lead titanate/La₀.₅Bi₀.₅AlO₃ heterojunction, coherently strained to (001)-oriented NaTaO₃ / a dielectric-dependent hybrid with spin–orbit coupling / E_v(PbTiO₃) - E_v(La₀.₅Bi₀.₅AlO₃): 0.926 eV / theoretical bandgap of PbTiO₃: 2.35 eV / theoretical bandgap of La₀.₅Bi₀.₅AlO₃: 4.57 eV
AlGaN (Al fraction 0.5)/In₀.₂₅Al₀.₆₂₅Ga₀.₁₂₅N heterojunction, coherently strained to (0001)-oriented GaN / HSE06 with spin–orbit coupling (remark: this method failed a lab check: barrier for holes) / E_v(Al₀.₅Ga₀.₅N) - E_v(In₀.₂₅Al₀.₆₂₅Ga₀.₁₂₅N): -0.185 eV
AlGaN (Al fraction 0.9375)/gallium nitride heterojunction, coherently strained to (0001)-oriented Al₀.₆₈₇₅Ga₀.₃₁₂₅N / HSE06 with spin–orbit coupling (remark: this method failed a lab check: barrier for holes) / E_v(Al₀.₉₃₇₅Ga₀.₀₆₂₅N) - E_v(GaN): -0.732 eV
PbSn₀.₇₅Ti₀.₂₅O₃/lead hafnate heterojunction, coherently strained to (001)-oriented BaHf₀.₅Ti₀.₅O₃ / a dielectric-dependent hybrid with spin–orbit coupling / E_v(PbSn₀.₇₅Ti₀.₂₅O₃) - E_v(PbHfO₃): -0.305 eV / theoretical bandgap of PbSn₀.₇₅Ti₀.₂₅O₃: 3.42 eV / theoretical bandgap of PbHfO₃: 3.58 eV